{"formula": "AlN(0001), with three F for every four top Al atoms", "case": "surface Al atom (bonded to 3 N; 2.1 Å below the adsorbate-free surface's top heavy atom) beside intact adsorbed AlMe3, coverage 1.00 per nm²", "xc": "r²SCAN on r²SCAN+rVV10 geometries", "remark": "the slab has an unscreened polarization field; a bond of the surface opens", "ground-state QTAIM charge of Al [e]": 2.38, "Q_Bader of Al (final state, incl. core-hole charge) [e]": 2.59}